Computed values

Q: What does GGA-PBEsol give for VCrNbC3 [C2]?
A: The net moment is 0.2 μB per atom.

Q: What does GGA-PBEsol give for Mn4SSeTe2 [R3m] (on the lattice of Zn4SSeTe2)?
A: The net moment is 2.3 μB per atom.